Computed values

AlCoMg2 [P63/mmc]
functional: PBEsol
volume: 16.4 Å³ per atom

SnCd3Pb2S6 [P3m1]
functional: PBEsol
computed band gap: 0.16 eV

Rh2Sr2GeSi [P4mm]
functional: PBEsol+DMFT
largest lasting moment of a d shell in the paramagnet: 0.027 μB
largest instantaneous moment of a d shell: 1.146 μB
mass enhancement of the quasiparticles: 1.024

SeO [Ama2]
functional: rev-vdW-DF2
remark: doubtful
hole mass (harmonic mean over directions): 0.557 m_e

In3Zr2Hf3 [Immm]
functional: SOGGA
density of states within about 0.2 eV of the Fermi level: 0.797 states/eV per atom

IrCuMo4WTa [Pmm2], +2% biaxial strain in the (010) plane
functional: r2SCAN
remark: doubtful
energy relative to the unstrained cell: 19.69 meV/atom

GaCo2Ir2Mn2Si [P-4m2], -0.75% biaxial strain in the (001) plane
functional: HSE06
magnetic moment: 1.23 μB per atom

tetragonal WSrO4, +4.5% shear strain between [001] and [100]
functional: HSE06
computed smallest direct gap: 5.943 eV